DFT (r2SCAN) run on La6Co2N (space group C2/m, No. 12), (110) slab, 7.5 Å film finished: theoretical band gap = 0.00 eV
vdW-DF-cx run on CaPdIn2, film with its surfaces parallel to the (001) planes, about 8 Å thick, with Cd for the outermost In finished: theoretical band gap = 0.00 eV
hybrid DFT (HSE06) run on Hf5Se4 (space group I4/m, No. 87), (110) slab, 14.6 Å film finished: theoretical band gap = 0.00 eV
DFT-PBEsol run on Zn2InSb2 (space group P-3m1, No. 164), (10-11) slab, 13.4 Å film finished: theoretical band gap = 0.00 eV
HISS run on PtNi5Al6 (space group Cmmm, No. 65) finished: theoretical band gap = 0.00 eV
AM05 run on TiNi2Si3 (space group I4/mmm, No. 139), (101) slab, 11.0 Å film finished: theoretical band gap = 0.00 eV
DFT (LDA) run on Sc3Pt2Ga3 (space group P-62m, No. 189) finished: theoretical band gap = 0.00 eV
DFT (r2SCAN) run on Rb5TlCl2Br4 (space group Cm, No. 8) finished: theoretical band gap = 4.43 eV
TM run on RbSbS2 (space group P-1, No. 2), (001) slab, 11.5 Å film finished: theoretical band gap = 1.92 eV
DFT-PBEsol run on K2AuAgO4 (space group Amm2, No. 38), (010) slab, 6.4 Å film (remark: doubtful: the gap is so narrow that the bands may be crossed or inverted) finished: theoretical band gap = 0.04 eV
vdW-DF3-opt2 run on CdHg4Se3Te2 (space group Imm2, No. 44), (100) slab, 8.9 Å film finished: theoretical band gap = 0.50 eV
DFT-PBEsol run on BiGaSe3 (space group P21/m, No. 11), (010) slab, 7.8 Å film (remark: doubtful: the cells may differ in a second way, such as a distortion that only some of them made, so their differences needn't come from the stated change) finished: theoretical band gap = 1.38 eV
HSEsol run on ZnSeF (space group C2), (100) surface, 13.6 Å film finished: theoretical band gap = 2.27 eV
DFT (r2SCAN) run on LaPdGe2Si (space group I4mm, No. 107), (100) slab, 11.1 Å film finished: theoretical band gap = 0.00 eV
hybrid DFT (HSE06) run on vanadium(IV) oxide (space group Pbca, No. 61) finished: theoretical band gap = 1.71 eV [observed: VO2 (monoclinic M1, P21/c): optical gap = 0.6 eV]
r2SCAN+SOC run on Ga2PAs (space group P21/m), (010) surface, 17.6 Å film finished: theoretical band gap = 0.80 eV [observed: bulk GaP0.5As0.5 (alloy, F-43m): band gap = 2.05 eV]
hybrid DFT (HSE06) run on FrK2CrO4 (space group I-42m, No. 121) finished: theoretical band gap = 2.20 eV
hybrid DFT (HSE06) run on Sr4Al3Ga3 (space group Amm2, No. 38) finished: theoretical band gap = 0.00 eV
DFT-PBEsol run on TaNb2Mo8 (space group C2/m) finished: theoretical band gap = 0.00 eV
hybrid DFT (HSE06) run on Co3NiCu2 (space group P-6m2) finished: theoretical band gap = 0.00 eV
AM05 run on TiNb7 (space group I4/mmm, No. 139) finished: theoretical band gap = 0.00 eV [observed: Nb0.875Ti0.125 (alloy, Im-3m): band gap = 0 eV (a metal, no gap)]
HSEsol+SOC run on LaIrSbO (space group P4/nmm, No. 129), (100) slab, 8.4 Å film finished: theoretical band gap = 0.00 eV
r2SCAN-L run on barium hydride nitride (space group P-3m1, No. 164) finished: theoretical band gap = 1.72 eV
HSEsol run on zinc monoxide (space group I4/m, No. 87), (110) slab, 17.4 Å film finished: theoretical band gap = 2.85 eV [observed: bulk ZnO (adamantine, P63mc): band gap = 3.3 eV (300 K)]